Q: What does DFT-LDA give for Mg₂Ir₂LiZn₃ (space group #21) (remark: doubtful: it includes the strain energy of another functional's geometry)?
A: The MgIrZn₂–MgIrLi₂ mixing energy (I4/mmm endmembers as reference) is -28.18 meV per atom.